Calculated properties

Q: What does HSE06 give for LaCuW2O8 in P-1?
A: The lattice constant a is 7.248 Å, the lattice constant b is 7.484 Å and the lattice constant c is 7.648 Å.

Q: What does r2SCAN give for a Se atom occupying a F lattice site (Se_F) in Cs3SO4F in P-43m (1 in 4)?
A: The lattice constant a is 6.052 Å, the mean distance from the doped site to its 6 nearest neighbours is 3.275 Å and the change in volume per atom is 5.949 %.

Q: What does r2SCAN give for Hf5AlSn2 in C2/c?
A: The lattice constant a is 12.34 Å, the lattice constant b is 11.03 Å and the lattice constant c is 5.516 Å.

Q: What does PBEsol give for HfTiCoIn in P4mm?
A: The lattice constant a is 2.954 Å, the lattice constant c is 7.712 Å, the density is 9.875 g/cm³, the mean distance to the nearest neighbour is 2.680 Å and the shortest distance between two atoms is 2.524 Å.

Task: estimate the r2SCAN result for a Pb atom occupying a Tl lattice site (Pb_Tl) in Li2Tl in Cmcm (1 in 12).
Answer: lattice constant a 4.729 Å, lattice constant b 10.11 Å, lattice constant c 4.773 Å, mean distance from the doped site to its 14 nearest neighbours 3.118 Å and change in volume per atom 0.351 %

Q: What does r2SCAN give for a H atom occupying an O lattice site (H_O) (site 2 of 3) in BaSrAl4O8 in Imm2 (6.25% H)?
A: The lattice constant a is 8.410 Å, the lattice constant b is 9.121 Å, the lattice constant c is 5.124 Å, the mean distance from the doped site to its 2 nearest neighbours is 2.112 Å and the change in volume per atom is 1.566 %.

Q: What does r2SCAN give for Sr2Pt3NiAl4 in P-4m2?
A: The lattice constant a is 4.360 Å and the lattice constant c is 10.16 Å.

Q: What does rVV10 give for Bi substituting for Zr in ZrS3 in P21/m (1 in 8)?
A: The lattice constant a is 5.218 Å, the lattice constant b is 3.730 Å, the lattice constant c is 9.156 Å, the mean distance from the doped site to its 8 nearest neighbours is 2.913 Å and the change in volume per atom is 3.357 %.

Q: What does r2SCAN give for LaCo2B2 in I4/mmm?
A: The lattice constant a is 3.583 Å, the lattice constant c is 10.26 Å, the density is 7.022 g/cm³, the mean distance to the nearest neighbour is 2.194 Å and the shortest distance between two atoms is 1.976 Å.
Measurements on LaCo2B2 (I4/mmm) find a = 3.616 Å (298 K).

Q: What does r2SCAN give for an Ir atom occupying a Cu lattice site (Ir_Cu) in chalcopyrite CuBSe2 (1 in 8)?
A: The lattice constant a is 5.355 Å, the lattice constant c is 9.469 Å, the mean distance from the doped site to its 4 nearest neighbours is 2.385 Å and the change in volume per atom is 0.425 %.

Q: What does r2SCAN give for BaVF6 in R-3?
A: The lattice constant a is 7.339 Å, the lattice constant c is 7.101 Å, the density is 4.546 g/cm³, the mean distance to the nearest neighbour is 1.966 Å and the shortest distance between two atoms is 1.850 Å.

Task: estimate the r2SCAN result for Mo in Im-3m.
Answer: lattice constant a 3.151 Å, density 10.19 g/cm³, mean distance to the nearest neighbour 2.729 Å and mean distance from Mo to its 8 nearest neighbours 2.729 Å
As measured, Mo (Im-3m) has a = 3.14 Å (bcc, 293 K) and a density of 10.2 g/cm³ (bc cubic, 293 K).

Q: What does r2SCAN give for a Se atom occupying a Si lattice site (Se_Si) in stannite Cu2ZnSiTe4 in I-42m (1 in 4)?
A: The lattice constant a is 6.005 Å, the lattice constant c is 11.99 Å, the mean distance from the doped site to its 4 nearest neighbours is 2.810 Å and the change in volume per atom is 1.672 %.

Q: What does r2SCAN give for Rb2VCl4Br2 in I4/mmm?
A: The lattice constant a is 7.156 Å, the lattice constant c is 10.17 Å, the density is 3.338 g/cm³, the mean distance to the nearest neighbour is 2.635 Å and the shortest distance between two atoms is 2.309 Å.

Q: What does r2SCAN give for a Cd atom occupying an In lattice site (Cd_In) (site 2 of 4) in In4GaAlSb6 in Pmm2 (1 in 8)?
A: The lattice constant a is 5.559 Å, the lattice constant b is 5.852 Å, the lattice constant c is 9.605 Å, the mean distance from the doped site to its 8 nearest neighbours is 3.159 Å and the change in volume per atom is -0.622 %.

Q: What does r2SCAN give for a Hf atom occupying a Ti lattice site (Hf_Ti) in CuTi2Te4 in I4_1/amd (1 in 8)?
A: The lattice constant a is 8.071 Å, the lattice constant c is 11.41 Å, the mean distance from the doped site to its 6 nearest neighbours is 2.871 Å and the change in volume per atom is 1.289 %.